Crystal & System & Functional & Remark & Result \\
\hline
baddeleyite-type HfO$_{2}$ & complex of a nitrogen atom occupying an oxygen lattice site and a nitrogen atom occupying an oxygen lattice site (N$_\text{O}$–N$_\text{O}$), charge state -1, total spin 1/2, O sites with CN = 4 (avg. O–Hf 2.20 Å) and CN = 4 (avg. 2.20 Å), point group ≈ Ci & r²SCAN on HSE06 geometries & this charge is never the stable one & net spin on all the Hf atoms 0.05 electrons; net spin on all the N atoms 0.83 electrons; net spin on all the O atoms 0.13 electrons \\
amorphous Si2N2O & reaction Si-O + NH3 → Si-NH2 + H-O of one molecule with one Si-O bond, at one 1.64 Å bond picked as typical, with the attacked Si bonded to 1 O and 3 N, and the leaving O to 2 Si at an angle of 114° to the bond & rev-vdW-DF2 on r²SCAN+rVV10 geometries & not checked against measurements; a learned potential made the glass; other bonds change too & energy of the molecule beside the bond before it reacts (relative to the free gas and the empty glass) 0.45 eV \\
the second transition state in the aqueous cleavage of the Si-O bond of Si(OH)2F-OSiH3 (a cluster model of SiO2) by acid hydrolysis with H3O⁺ & 1 further explicit water, etchant at 1 mol/L, associative path; at this point: Si-O breaks and H transfer & B3LYP-D4/C-PCM & a structure keeps a stray imaginary mode & Si-O distance (bond to the leaving group) 2.190 Å; magnitude of the imaginary frequency 187 cm-1 \\
[1$\bar{1}$00] symmetric tilt grain boundary with (11$\bar{2}$7) boundary plane in hcp Zr & - & RPBE & the same calculation in r2SCAN missed its lab check; may depend on the cell's size; the boundary is a wide layer & grain boundary energy 0.678 J/m² \\
(101) surface of α-cristobalite SiO$_{2}$ with a single-silanol density of 4.9 nm⁻² & O atom (in a molecule with no bond to the surface; bonded to C; accepting 2 H bonds from O) of intact adsorbed EtCOOH, at a coverage of 0.61/nm² & r²SCAN on r²SCAN+rVV10 geometries & - & Bader charge of O (ground state) -1.24 e; Bader charge of O (with the core hole, counting its charge) -0.70 e; adsorbate's gain of Bader electrons with the core hole (which overstates the charge transfer) 0.10 \\
vacancy-compensated Ca-doped Hf$_{0.5}$Zr$_{0.5}$O$_{2}$ in the antipolar Pbca structure, 3.12% Ca on cation sites, 1.56% V_O on O sites & polar-phase (111) in-plane lattice, ε$_{∥}$ = -3%, this phase in its lowest-energy epitaxial orientation, single quasirandom Zr$_{16}$Hf$_{15}$CaO$_{63}$ supercell & r²SCAN+rVV10 & - & effective coordination number of Ca 5.8; mean bond length of Ca 2.273 Å; effective coordination number of Hf 6.7; mean bond length of Hf 2.107 Å; effective coordination number of Zr 6.7; mean bond length of Zr 2.127 Å \\
pyridine adsorbed on bare amorphous InGaZnO4 & molecular adsorbate, areal density 0.86 nm⁻² & r²SCAN+rVV10 & not checked against measurements; one small patch, and a learned potential made the glass & adsorption energy (negative if bound) -1.91 eV \\
O replacing one P atom in isolated phosphorene & - & DFT-HSE06 & a charge is only barely stable; such values missed their lab check & transition level above valence band (+1/0) 0.02 eV; transition level below conduction band (+1/0) 1.58 eV; transition level relative to the vacuum level (+1/0) -5.44 eV \\
decomposition of surface-bound Ru(OH) to surface-bound RuO and hydrogen adatom on Ru(10$\bar{1}$1) & - & optB88-vdW//rev-vdW-DF2 & the same calculation in rev-vdW-DF2 missed its lab check; a much lower path may exist & activation barrier from the adsorbed reactant 1.34 eV \\
amorphous 4:2:3 indium-gallium-zinc oxide & Zn atom (with a share of the trapped electrons; neighbours O at 1.92, 2.01 and 2.09 Å; nearest metal In at 2.65 Å; 4.87 Å from the defect) at interstitial H (charge -1; as a hydroxyl; nearest metals In at 2.6 Å, In at 2.8 Å, Zn at 2.8 Å, In at 2.9 Å and Zn at 3.0 Å) & LAK on r²SCAN geometries & such values missed their lab check; a learned potential made the glass; it may ionize in a larger cell; metals trap two of the electrons, and in HSE06 such forms are almost never as stable as charge +1 & quadrupole coupling C_Q of ⁶⁷Zn -18.7 MHz; field-gradient asymmetry η 0.61 \\
a-In-Ga-O (cation ratio In:Ga = 3:1) & O atom (neighbours In at 2.11 Å (which has 6 O), In at 2.17 Å (6 O), In at 2.17 Å (6 O)), pristine, quenched model 4 & LAK ΔSCF on r²SCAN geometries & not checked against measurements; a learned potential made the glass & core-level O 1s binding-energy shift (relative to its element's mean in the defect-free film) -0.46 eV \\
gaseous AlCl2(dmae) & name: dichloro(2-dimethylaminoethoxo)aluminium & ωB97X-D3(BJ) & - & zero-point energy 4.122 eV \\
vacancy-compensated Sb-doped Pca2₁ Hf$_{0.5}$Zr$_{0.5}$O$_{2}$, Sb on 18.8% of cation sites and vacancies on 4.69% of O sites & no applied stress, one SQS realization with cell contents Hf$_{13}$Zr$_{13}$Sb$_{6}$O$_{61}$ & r²SCAN+rVV10 & - & mean static permittivity (at fixed strain) 25.1; static permittivity along the long axis a (at fixed strain) 22.6; static permittivity along b (at fixed strain) 26.2; static permittivity along the polar axis c (at fixed strain) 26.5 \\
dimerized Si(100) (2×1) with a monolayer of Cl, one on each dimer atom & surface Si atom (bonded to 4 Si; 3.2 Å below the surface's top heavy atom; one of 8 alike) & r²SCAN ΔSCF on r²SCAN+rVV10 geometries & - & core-level Si 2p3/2 binding energy (from the vacuum level, calibrated to one measured line) 104.85 eV; core-level Si 2p3/2 binding-energy shift (relative to the substrate's own line) -0.08 eV; initial-state part of the Si 2p3/2 shift (relative to the substrate's own line) -0.13 eV; final-state (screening) part of the Si 2p3/2 shift (relative to the substrate's own line) 0.05 eV \\
Sn-substituted Pbcn HfO$_{2}$ (6.25% of cation sites) containing uncompensated O-site vacancies on 1.56% of O sites & no applied stress, one SQS realization with cell contents Hf$_{30}$Sn$_{2}$O$_{63}$ & DFT-PBEsol & not checked against measurements & energy relative to the polar Pca21 phase 53.4 meV per formula unit \\
dissociative ionization of gas-phase SiFI by electron impact to give SiI⁺ + F + 2e⁻ & - & r²SCAN-D4//ωB97X-D3(BJ) & not checked against measurements & thermochemical threshold energy at 0 K 13.40 eV \\
gaseous Mo(EtCp)(CO)2 & name: dicarbonyl(ethylcyclopentadienyl)molybdenum & B2GP-PLYP-D3(BJ)//ωB97X-D3(BJ) & - & electronic energy of the quartet relative to the doublet 0.37 eV \\
anatase cell of 8 TiO$_{2}$ units in which aluminum replaces 2 of the titanium atoms and 1 oxygen atom is missing & lowest-energy configuration found, relaxed to zero stress, space group P$\bar{1}$ & DFT-PBEsol & not checked against measurements; the anatase cell is partly reconstructed; a lower form of the anatase cell exists & calculated band gap 2.8 eV \\
aqueous reaction with reactants SiH(OH)(NH$_{2}$)(SiH$_{3}$) and H$_{2}$O$_{2}$ and products Si(OH)$_{2}$(NH$_{2}$)(SiH$_{3}$) and H$_{2}$O & pure water as a continuum only, non-dissociated solutes at 1 mol/L & r²SCAN-D4/SMD//B3LYP-D4 & checked against only a few measurements & Gibbs energy of reaction at 25 °C -442.2 kJ/mol \\
P_Mo at the (114)[1$\bar{1}$0] symmetric tilt grain boundary in C11b MoSi$_{2}$ & solute replacing Mo at 1.1 Å from the GB plane, coverage of 1 atom per 0.81 nm² & DFT-r2SCAN & not checked against measurements; the solute relaxes over 1 Å off that site & segregation energy from a substitutional site in bulk MoSi2 (negative if bound) -1.74 eV \\
solid W(C5Me5)(CF3)(CO)3 (CF3 has SMILES F[C-](F)F) & molecular crystal, space group Pna21, 4 formula units per primitive cell & r²SCAN+rVV10//rev-vdW-DF2 & the same calculation in rev-vdW-DF2 missed its lab check on differences between like compounds & static sublimation energy (no vibrations) 123.3 kJ/mol; sublimation enthalpy at 298 K (estimated as the static energy minus 2RT) 118.3 kJ/mol \\
the reaction MoO2NBr* + H* → MoO2N* + HBr* on Mo/N-terminated β-Mo2N(001) & - & RPBE//rev-vdW-DF2 & this method puts whole depositions too far uphill & reaction energy (each species adsorbed separately) 1.71 eV \\
aqueous cleavage of the Si-O bond of Si(OH)3-OSO2OH (a cluster model of SiO2 in sulfuric acid) by acid hydrolysis with H3O⁺ & 1 M etchant, 3 more waters treated explicitly, associative channel & ωB97M-V/SMD//B3LYP-D4 & this method missed its lab check; probably too high, as the hydronium must stay beside the bond & Gibbs energy barrier at 25 °C (largest rise from the reactants or any minimum reached first) 32.9 kJ/mol; log10 of the Eyring rate per bond in s⁻¹ (25 °C, 1 mol/L of etchant) 7.0; log10 of the second-order Eyring rate constant per bond in L mol⁻¹ s⁻¹ (25 °C, dilute limit) 7.0 \\
AlMe2Cl adsorbed on bare monoclinic ZrO2(001) & molecular adsorbate, areal density 0.93 nm⁻² & rev-vdW-DF2//r²SCAN+rVV10 & not checked against measurements; counts from the monomer, though the vapour can be largely dimers; the surface is metastable, as it has a lower form; at best metastable, as a reacted form is lower in r2SCAN+rVV10; a bond of the surface opens & adsorption energy (negative if bound) -2.79 eV \\
Co(CO)$_{3}$(NO) on hydroxylated α-Al$_{2}$O$_{3}$(0001) with 15.3 bridging OH per nm² & molecular adsorbate, areal density 0.73 nm⁻² & r²SCAN+rVV10 & - & shortest hydrogen bond (O-H···O, from the surface's H to the acceptor) 2.22 Å; largest change in Co-C bond length on adsorption 0.011 Å \\
gas-phase electron-impact dissociative ionization GeCl(OH) + e⁻ → OH⁺ + GeCl + 2e⁻ & - & r²SCAN-D4//ωB97X-D3(BJ) & not checked against measurements & thermochemical threshold energy at 0 K 17.38 eV \\
NiAl(110) with 1.1 bromine atoms per square nanometre on the terrace & etch step *Al + *Br → AlBr(g) (the Al is an adatom, and takes Br from the terrace), simulation cell with a 0.92 nm² cross-section parallel to the surface & RPBE//r²SCAN+rVV10 & not checked against measurements; a higher saddle may lie on the way & activation barrier 0.01 eV; reverse barrier (from the adsorbed products) 1.31 eV; overall barrier (largest rise from any state to a later one, desorption included) 1.97 eV \\
reaction of HfF$_{4}$ with HI to form HfF$_{3}$I and HF in the gas phase & - & transition-state theory with Eckart tunneling on PW6B95-D3(BJ)//ωB97X-D3(BJ) & the same calculation in ωB97M-V missed its lab check on rates & log10 of the rate constant in cm³ molecule⁻¹ s⁻¹ (100 °C, high-pressure limit) -17.3; log10 of the rate constant in cm³ molecule⁻¹ s⁻¹ (200 °C, high-pressure limit) -16.3; log10 of the rate constant in cm³ molecule⁻¹ s⁻¹ (300 °C, high-pressure limit) -15.7; log10 of the rate constant in cm³ molecule⁻¹ s⁻¹ (400 °C, high-pressure limit) -15.2 \\
amorphous In-Zn oxide (In:Zn = 2:1) & O atom (bonded to 3 In and 1 Zn at 1.98 to 2.34 Å), defect-free, quenched sample 2 & HSE06 on r²SCAN geometries & such values missed their lab check; a learned potential made the glass & quadrupole coupling C_Q of ¹⁷O -1.81 MHz \\
(100)-oriented δ-ZnCl$_{2}$ surface & reaction Zn(TMEDA)* + 2 Cl* → Zn vacancy + ZnCl2(TMEDA)(g) (TMEDA = tetramethylethylenediamine) at a top Zn atom (originally bonded to 4 Cl), simulation cell with a 1.82 nm² cross-section parallel to the surface & r²SCAN+rVV10 & not checked against measurements & desorption energy of the etch product 1.70 eV \\
gaseous NiCpF & name: (cyclopentadienyl)fluoronickel & r²SCAN-D4//ωB97X-D3(BJ) & the singlet is spin-contaminated, so the true gap is probably about twice this & electronic energy of the singlet relative to the triplet 0.42 eV \\
amorphous Ta$_{2}$O$_{5}$ with 4.7 OH/nm² & reaction O-H* + MoO2Cl2 → O-MoO2Cl* + HCl at a full inhibitor layer of trimethoxy(propyl)silane (bound by Si(nPr)(OMe)3 + H* → SiC5H13O2* + CH4O; 1.6 per nm²), less one molecule per cell,, 10 Pa gas pressure, 1.27 nm² cell & transition-state theory on rev-vdW-DF2//r²SCAN+rVV10 & not checked against measurements; an unconfirmed saddle; one patch of a glass that a learned potential made; the slab has a lower form; with estimated vibrations & Arrhenius activation energy of the reaction from the adsorbed state (400 °C) 0.60 eV; log10 of the rate constant of the reaction from the adsorbed state in s⁻¹ (400 °C) 8.7; log10 of the reaction probability per collision (400 °C) -2.0 \\